Computed values

| formula | case | theory | remark | result |
|---|---|---|---|---|
| bare Si(100) p(2×2) surface with tilted dimers | C atom (in C4F6, which has no bond to the surface; bonded to 2 F and 2 C; one of 2 alike) of reacted octafluorocyclobutane (split into C4F6 (with no bond to the surface) and 2 × F (on Si)), surface coverage 0.85 nm⁻² | HSE06 ΔSCF on r2SCAN+rVV10 geometries | not checked against measurements; other products may be lower | core-level C 1s binding-energy shift (relative to C bonded to 2 F and 2 C in gaseous C4F8) -1.21 eV |
| wurtzite AlN with Lu on 50% of the cation sites | stress-free, one quasi-random Al24Lu24N48 cell, uniform polarization reversal through the layered hexagonal structure | r²SCAN | not checked against measurements | activation barrier for ferroelectric switching 116.8 meV per formula unit; relative energy of the reversed state (initial state = 0, dopants not redistributed) 6.1 meV per formula unit; ferroelectric polarization Ps along c, half of the total reversal 2P_s 91.5 μC/cm² |
| α-cristobalite SiO2(101) slab bearing 4.9 single silanols (≡Si-OH) per square nanometer of surface | band of the rock of CH3 bonded to N (the 4th highest in wavenumber of 5 such; 4 modes per cell) at the reacting site after the step O-H* + SiMe2(NMe2)2 → O-SiMe(NMe2)2* + CH4, lateral cell size 1.6 nm² | r2SCAN+rVV10 | such values missed their lab check in r2SCAN+rVV10; the product may have lower forms | harmonic vibrational frequency (intensity-weighted average) 1107 1/cm; harmonic wavenumber after deuteration (H → D) 843 1/cm |
| bcc-W asymmetric 52.2° Σ75 (3 -4 0)/(2 -11 10) grain boundary with H impurities | lowest-energy solute arrangement identified, 2.66 per nm² | r²SCAN | - | minimum H–W separation 1.89 Å; average Bader charge of the H solute atoms -0.46 e; average volume of the Voronoi polyhedra around the H solute atoms 11.2 Å³ |
| pristine Mo(110) | dicarbonyl(methylcyclopentadienyl)(nitrosyl)molybdenum adsorbed on a full inhibitor layer of butanethiol (bound by BuSH → C4H9S* + ½ H2; 5.9 per nm²), lateral cell area: 1.54 nm² | optB88-vdW//r2SCAN+rVV10 | not checked against measurements | E_ads of the molecule (negative = bound) -0.59 eV |
| am-HfO2 with a surface OH concentration of 6.7 per nm² | surface Hf atom (bonded to 6 O, and to Cl of the adsorbate; 3.2 Å below the adsorbate-free surface's top heavy atom) beside intact adsorbed MoOCl4, surface coverage 0.84 nm⁻² | HSE06 ΔSCF on r2SCAN+rVV10 geometries | its lab check passed, but had no case like this; one small patch, and a learned potential made the glass; at best metastable, as a reacted form is lower; a bond of the surface opens; less sure for a transition metal in a compound | XPS chemical shift of Hf 4f7/2 from the substrate component 0.62 eV |
| β-Si3N4(0001) with 6.0 OH/nm² and 6.0 NH/nm² | reaction [C4H12NSi]* + Ru(tmm)(CO)3 → [C4H12NSi]Ru(tmm)(CO)2* + CO (Ru(tmm)(CO)3 = tricarbonyl(trimethylenemethane)ruthenium) at a full inhibitor layer of bis(dimethylamino)dimethylsilane (bound by SiMe2(NMe2)2 + H* → SiC4H12N* + C2H7N; 2.0 per nm²), less one molecule per cell,, 1.50 nm² slab cell, gas phase at 10 Pa | transition-state theory on rev-vdW-DF2//r2SCAN+rVV10 | not checked against measurements; an unconfirmed saddle; the slab has a lower form; with estimated vibrations | log10(k/s⁻¹) from the adsorbed state at 250 °C -10.1 |
| the reaction CH3CH2CH2* → CH3CH2CH* + H* on Si-terminated HfSi(210) (axes b < c < a) | - | optB88-vdW//rev-vdW-DF2 | not checked against measurements | reaction energy relative to isolated adsorbed species, without coadsorbate interactions -0.32 eV |